{"formula": "VMo2Se2S4", "sg": "P3m1", "xc": "HSE06", "computed energy band gap [eV]": 0.88}
{"formula": "RhPd12Au3", "sg": "P4/mmm", "xc": "HSE06", "computed energy band gap [eV]": 0.00}
{"formula": "YSc2Rh9", "sg": "R-3m", "xc": "HSE06", "computed energy band gap [eV]": 0.00}
{"formula": "Li2La2Sb2S", "sg": "I4/mmm", "xc": "HSE06", "computed energy band gap [eV]": 0.08}
{"formula": "RbPuBr6", "sg": "C2/m", "xc": "HSE06", "computed energy band gap [eV]": 1.04}
{"formula": "CaRh2GeP", "sg": "I4mm", "xc": "r²SCAN", "computed energy band gap [eV]": 0.00}
{"formula": "Ag3OsBr6Cl2", "sg": "C2/m", "xc": "HSE06", "computed energy band gap [eV]": 0.36}
{"formula": "TlCu(SO4)(OH)", "sg": "P21/m", "xc": "r²SCAN+U+rVV10", "computed energy band gap [eV]": 2.34}